Simulation summary

* NaCaLaCl₆ [P3̄1c]: r2SCAN+rVV10 Vzz at the Cl nucleus -3.81 ×10²¹ V/m², ηQ(Cl) 0.32, absolute value of the nuclear quadrupole coupling constant of chlorine 7.53 MHz, highest pure quadrupole resonance frequency of chlorine 3.83 MHz
* YAu2Ga [R-3m]: r2SCAN meta-GGA Y 4d orbital occupancy per atom 2.1, occupied Y 4d band center relative to the Fermi level -3.13 eV, Au 5d orbital occupancy per atom 9.6, occupied Au 5d band center relative to the Fermi level -5.08 eV, Ga 4s orbital occupancy per atom 1.3, occupied Ga 4s band center relative to the Fermi level -6.57 eV
* ordered CaMg₀.₅Zn₁.₅Ga₂ [P4̄m2]: r2SCAN meta-GGA absolute value of the nuclear quadrupole coupling constant of magnesium 3.10 MHz, highest pure quadrupole resonance frequency of magnesium 0.930 MHz
* V6PdPt [Pm-3]: r2SCAN meta-GGA absolute value of the nuclear quadrupole coupling constant of palladium 3.76 MHz, highest pure quadrupole resonance frequency of palladium 1.12 MHz
* Tl₄TmY₃S₈ [R3̄m]: r2SCAN+rVV10 shifted to the HSE06 gap n(0) 2.57, ion-clamped dielectric constant 6.59, 589 nm refractive index 2.74, long-wavelength refractive-index anisotropy 0.089, birefringence value (Δn) at λ = 589 nm 0.111, energy at which direct absorption first reaches 1 per micrometre 3.33 eV
* BaSnSb2 [I4/mcm]: r2SCAN+rVV10 bulk elastic modulus 36 GPa
* Nb3Mn8In [Cm]: r2SCAN meta-GGA d ln M/d ln V 1.60, bulk modulus (K) 88.9 GPa
* Ta8VC4S8 [R-3m]: r2SCAN meta-GGA modulus of the V atomic spin moment with SO coupling 2.19 Bohr magnetons
* Cu2Mn2O7 [Fdd2]: r2SCAN+U shifted to the HSE06 gap refractive index along the a axis at 589 nm 2.86, n (E ∥ b, λ = 589 nm) 3.06, refractive index for 589 nm light polarised parallel to the c-axis 2.99
* HgInS [C2/m]: HSE06 hybrid DFT theoretical VBM–CBM gap 1.15 eV
* TiV₃O₈ [Cc]: r2SCAN+U electron effective mass for density of states calculations 4.1 mₑ, electron effective density of states (Nc) at 300 K 2e+20 cm^-3, separation between the lowest conduction band and the next one of the same spin 0.00 eV, energy separation to the opposite-spin conduction band minimum 0.84 eV, mh 3.7 mₑ, hole density-of-states effective mass 4.4 mₑ
* Mg₃MnO₄ [Cmmm]: r2SCAN+U shifted to the HSE06 gap energy at which direct absorption first reaches 1 per micrometre 5.02 eV, theoretical E_onset − Eg 1.14 eV, energy at which direct absorption first reaches 10 per micrometre 5.40 eV, α_direct at λ = 589 nm 0.00 per μm, ideal solar cell efficiency for a 0.5 μm thick absorber with direct absorption only 0.0 %
* C₁₈H₁₅IO₂S [P2₁]: r2SCAN+rVV10 Vzz at the S nucleus 17.3 ×10²¹ V/m², ηQ(S) 0.76, absolute value of the nuclear quadrupole coupling constant of sulfur 29.0 MHz, highest pure quadrupole resonance frequency of sulfur 15.8 MHz, Vzz at the I nucleus 107 ×10²¹ V/m², ηQ(I) 0.09
* ordered ZrAs₀.₂₅P₀.₇₅ [R3̄m]: r2SCAN meta-GGA average QTAIM charge of Zr 1.73 e, average QTAIM charge of As -1.56 e, average QTAIM charge of P -1.78 e
* V5RhSi2 [P-4m2]: r2SCAN meta-GGA minimum V–V interatomic distance 2.30 Å, V–Rh nearest-neighbor distance 2.36 Å, V–Si nearest-neighbor distance 2.59 Å
* K₂RaSnPo₄ [I4̄2m]: HSE06 hybrid DFT theoretical smallest valence-to-conduction band separation at the same k-point 1.05 eV, theoretical band gap with SOC 0.69 eV, theoretical direct band gap with SOC 0.78 eV
* zircon-type yttrium orthovanadate: r2SCAN shifted to the HSE06 gap n(0) 2.03, ion-clamped dielectric constant 4.10, 589 nm refractive index 2.08, long-wavelength refractive-index anisotropy 0.168, birefringence value (Δn) at λ = 589 nm 0.182, Abbe number 28; vs experimental value: refractive index = 1.98 (zircon type, at 589 nm, synthetic), size of the birefringence = 0.23 (tetragonal, single crystal, at 589 nm)
* Ti₅MnCo₄ [P4/mmm]: r2SCAN meta-GGA bulk elastic modulus 166 GPa
* C₂H₈Br₂N₄S₂Se [P2₁/c]: r2SCAN+rVV10 Vzz at the Se nucleus -76.5 ×10²¹ V/m², ηQ(Se) 0.22
* Ba₂LaMg [P4mm]: r2SCAN meta-GGA plasma frequency ωp 1.69 eV, root-mean-square Fermi velocity 2.38 ×10⁵ m/s, product of electrical resistivity ρ and carrier mean free path λ 46.7 ×10⁻¹⁶ Ω m², min. plasma freq. 0.95 eV, max. plasma freq. 1.95 eV, ρλ product along the best axis 35.7 ×10⁻¹⁶ Ω m²
* Rb3H2I3 [P-1]: r2SCAN+rVV10 electron effective mass for density of states calculations 0.51 mₑ, electron effective density of states (Nc) at 300 K 9.1e+18 cm^-3, energy of the next conduction band above the lowest one 0.54 eV, mh 2.0 mₑ, hole density-of-states effective mass 3.6 mₑ, Nv at 300 K 1.7e+20 cm^-3
* Fr₂USe₄ [I4/mmm]: r2SCAN+rVV10 E_f -1.33 eV/atom
* MgCr2F12 [P-1]: r2SCAN+U+rVV10 Cr–F nearest-neighbor distance 1.70 Å, Mg–F nearest-neighbor distance 1.97 Å
* CsAuI₂Br₂ [P2₁/c]: r2SCAN+SOC valence-band spin splitting Δv 0.00 meV, α (VB spin splitting) 0.00 eV Å, spin splitting ΔCB 0.00 meV, coefficient α of the linear-in-k spin splitting in the conduction band 0.00 eV Å